DFT results

crystal, system, method, remark, "ω_max of the defect (harmonic, host fixed) [cm-1]", QTAIM charge of that O atom [e]
a-InGaZnO4:O_i, "charge -2, as an oxide ion, with O bonded to Ga at 1.85 Å, Ga at 1.88 Å, Zn at 1.97 Å", r²SCAN, a learned potential made the glass, 638, -1.32